Computed values

rev-vdW-DF2 gives the band of the rock of CH3 bonded to C (mixed with the rock of CH2 bonded to C and N; the 4th highest in wavenumber of 4 such; 2 modes per cell) at the reacting site after the step N-H* + Hf(NEtMe)4 → N-Hf(NEtMe)3* + HNEtMe on low-cristobalite SiO$_2$(101) (NH$_2$ coverage: 4.9 nm⁻²) (lateral cell size 1.6 nm²) (remark: such values missed their lab check in r2SCAN+rVV10; one of several forms of this termination; the product may have lower forms) an ω$_{harm}$ (intensity-weighted mean) of 774 cm⁻¹.
rev-vdW-DF2 gives the band of the antisymmetric deformation of CH3 bonded to N (mixed with the antisymmetric deformation of CH3 bonded to C; the lower in wavenumber of 2 such; 3 modes per cell) at the reacting site after the step O-H* + Hf(NEtMe)4 → O-Hf(NEtMe)3* + HNEtMe on Si(100)-(2×1) surface made up of H–Si–Si–OH dimers with all OH groups on one side of the row (lateral cell size 1.2 nm²) (remark: the product may have lower forms) an ω$_{harm}$ (intensity-weighted mean) of 1405 cm⁻¹.
PBEsol gives the band of the skeletal bend at C bonded to three C and Hf (mixed with the skeletal bend at CH bonded to two C and Hf; the lower in wavenumber of 2 such; 4 modes per cell) at the reacting site after the step N-H* + Hf(MeCp)2Me(OMe) → N-Hf(MeCp)2(OMe)* + CH4 on β-Si$_3$N$_4$(0001) with 6.0 NH$_2$/nm² and 6.0 NH/nm² (lateral cell size 1.5 nm²) (remark: such values missed their lab check in r2SCAN+rVV10; the product may have lower forms; less sure, as it couples to atoms that were held) an ω$_{harm}$ (intensity-weighted mean) of 332 cm⁻¹.
r2SCAN+rVV10 predicts that the band of the Al-O stretch of OH bonded to two Al and Hf (mixed with the motion of the slab's own bonds; Hf-O stretch of OH bonded to Hf; one mode per cell) at the reacting site after the step O-HfCl3* + H2O → O-HfCl2(OH)* + HCl (earlier: HfCl4 binds at O-H and loses Cl as HCl) on hydroxylated α-Al2O3(0001), with 15.3 bridging OH per nm² (1.4 nm² cell) (remark: such values missed their lab check in r2SCAN+rVV10; the product may have lower forms; less sure, as it couples to atoms that were held) has a ν̃_harm of 649 cm⁻¹.